Computed values

We ran ωB97M-V//ωB97X-D3(BJ) on gaseous ZrF4(NCMe) (name: (acetonitrile)tetrafluorozirconium) and found that its N(2p) character of the attached electron's orbital in the anion's rearranged structure is 38 %, its C(2p) character of the attached electron's orbital in the anion's rearranged structure is 24 %, its Zr(4d) character of the attached electron's orbital in the anion's rearranged structure is 15 %, its C(2s) character of the attached electron's orbital in the anion's rearranged structure is 6 %, its F(2p) character of the attached electron's orbital in the anion's rearranged structure is 5 % and its fraction of the rearranged anion's excess-electron orbital lying outside the occupied free-atom shells is 7 %.